Simulation summary

With r2SCAN meta-GGA, we obtain for Ni6MnMo in P4/mmm, #123 a bare plasma frequency ω_pl of 2.09 eV, an rms electron group velocity at E_F of 2.51 ×10⁵ m/s, a resistivity–mean free path product (ρλ) of 35.0 ×10⁻¹⁶ Ω m², a ħω_p,min of 1.34 eV, a largest principal plasma frequency of 2.37 eV and a ρ × λ (best axis) of 26.2 ×10⁻¹⁶ Ω m².
With r2SCAN meta-GGA, we obtain for Pt6NiLa2Ge in C2/m, #12 a bare plasma frequency ω_pl of 2.92 eV, an rms electron group velocity at E_F of 4.12 ×10⁵ m/s, a resistivity–mean free path product (ρλ) of 25.0 ×10⁻¹⁶ Ω m², a ħω_p,min of 2.71 eV, a largest principal plasma frequency of 3.17 eV and a ρ × λ (best axis) of 21.4 ×10⁻¹⁶ Ω m².
Calculations on NiTaTi in Fmmm, #69 with r2SCAN meta-GGA yield a bare plasma frequency ω_pl of 3.45 eV, an rms electron group velocity at E_F of 2.62 ×10⁵ m/s, a resistivity–mean free path product (ρλ) of 11.8 ×10⁻¹⁶ Ω m², a ħω_p,min of 3.31 eV, a largest principal plasma frequency of 3.72 eV and a ρ × λ (best axis) of 10.6 ×10⁻¹⁶ Ω m².
Calculations on RhNiSrAs2 in I-4m2, #119 with r2SCAN meta-GGA yield a bare plasma frequency ω_pl of 4.20 eV, an rms electron group velocity at E_F of 4.22 ×10⁵ m/s, a resistivity–mean free path product (ρλ) of 12.3 ×10⁻¹⁶ Ω m², a ħω_p,min of 3.03 eV, a largest principal plasma frequency of 4.68 eV and a ρ × λ (best axis) of 9.67 ×10⁻¹⁶ Ω m².
Calculations on Y4CTe3 in Cmmm with r²SCAN+rVV10 yield a bare plasma frequency ω_pl of 2.57 eV, an rms electron group velocity at E_F of 4.55 ×10⁵ m/s, a resistivity–mean free path product (ρλ) of 35.6 ×10⁻¹⁶ Ω m², a ħω_p,min of 2.20 eV, a largest principal plasma frequency of 2.86 eV and a ρ × λ (best axis) of 30.4 ×10⁻¹⁶ Ω m².
With r2SCAN meta-GGA, we obtain for AgPd7Ge2 in I4/mmm, #139 a bare plasma frequency ω_pl of 4.47 eV, an rms electron group velocity at E_F of 6.25 ×10⁵ m/s, a resistivity–mean free path product (ρλ) of 16.5 ×10⁻¹⁶ Ω m², a ħω_p,min of 4.36 eV, a largest principal plasma frequency of 4.53 eV and a ρ × λ (best axis) of 15.3 ×10⁻¹⁶ Ω m².
Calculations on Cu5RuY6 in Cmmm, #65 with r2SCAN meta-GGA yield a bare plasma frequency ω_pl of 4.18 eV, an rms electron group velocity at E_F of 4.52 ×10⁵ m/s, a resistivity–mean free path product (ρλ) of 13.4 ×10⁻¹⁶ Ω m², a ħω_p,min of 4.03 eV, a largest principal plasma frequency of 4.31 eV and a ρ × λ (best axis) of 12.6 ×10⁻¹⁶ Ω m².
With r2SCAN meta-GGA, we obtain for Ga2RhNb in P4/mmm, #123 a bare plasma frequency ω_pl of 5.03 eV, an rms electron group velocity at E_F of 5.98 ×10⁵ m/s, a resistivity–mean free path product (ρλ) of 12.8 ×10⁻¹⁶ Ω m², a ħω_p,min of 4.86 eV, a largest principal plasma frequency of 5.11 eV and a ρ × λ (best axis) of 12.6 ×10⁻¹⁶ Ω m².